DFT results

| Formula | Case | Theory | Remark | Result |
|---|---|---|---|---|
| a-InGaZnO<sub>4</sub> dosed with 1.7 HF per nm², starting from the bare surface | recoil ejection of F from the surface, PKA: F with 1 F–Ga bond to the surface, depth from topmost atom: 0.36 Å, E<sub>PKA</sub> = 6.48 eV, direction: outward normal, cell: 1.16 nm², temperature: 0 K, one trajectory | r2SCAN molecular dynamics | a learned potential made the glass | restoring force F acting on the recoiling F atom at 6.85 fs 3.09 eV/Å; restoring force F acting on the recoiling F atom at 14.69 fs 2.66 eV/Å; restoring force F acting on the recoiling F atom at 23.61 fs 2.00 eV/Å; restoring force F acting on the recoiling F atom at 34.11 fs 1.11 eV/Å; restoring force F acting on the recoiling F atom at 46.11 fs 0.66 eV/Å; restoring force F acting on the recoiling F atom at 59.61 fs 0.37 eV/Å |
| initially bare W(110), then modified (added F: 4.7 per nm²) | recoil ejection of F from the surface, kick along the outward normal to the F atom, which has 3 F-W bonds to the surface and lies 0.12 Å below the highest atom, 0.85 nm² cell at 0 K, one trajectory after a recoil of 5.452 eV | r2SCAN molecular dynamics | - | restoring force F acting on the recoiling F atom at 7.45 fs 2.60 eV/Å; restoring force F acting on the recoiling F atom at 16 fs 2.40 eV/Å; restoring force F acting on the recoiling F atom at 24.5 fs 1.83 eV/Å; restoring force F acting on the recoiling F atom at 36.88 fs 0.93 eV/Å; restoring force F acting on the recoiling F atom at 51.63 fs 0.38 eV/Å; restoring force F acting on the recoiling F atom at 64.92 fs 0.35 eV/Å |
| initially bare cubic TaN(100), then modified (added F: 2.6 per nm²) | recoil ejection of F from the surface, outermost F atom with 1 F-Ta bond to the surface, 6.326 eV recoil along the outward surface normal, 0.77 nm² cell, 0 K, single trajectory | r2SCAN molecular dynamics | the fragment may still share charge with the slab where its flight was stopped | restoring force F acting on the recoiling F atom at 6.99 fs 3.31 eV/Å; restoring force F acting on the recoiling F atom at 15.15 fs 2.40 eV/Å; restoring force F acting on the recoiling F atom at 23.18 fs 1.63 eV/Å; restoring force F acting on the recoiling F atom at 34.36 fs 0.74 eV/Å; restoring force F acting on the recoiling F atom at 46.91 fs 0.51 eV/Å |
| (100) surface of TiN, initially bare, where 5.6 N per nm² are each replaced by 3 F | recoil ejection of F from the surface, one trajectory with 10.77 eV imparted along the outward normal to F lying 2.81 Å below the uppermost atom and held to the surface by 3 F-Ti bonds, 0.71 nm² surface cell at 0 K | r2SCAN molecular dynamics | - | restoring force F acting on the recoiling F atom at 47.58 fs 0.86 eV/Å; restoring force F acting on the recoiling F atom at 56.26 fs 0.71 eV/Å; restoring force F acting on the recoiling F atom at 67.34 fs 0.50 eV/Å; restoring force F acting on the recoiling F atom at 77.07 fs 0.38 eV/Å; restoring force F acting on the recoiling F atom at 89.36 fs 0.24 eV/Å |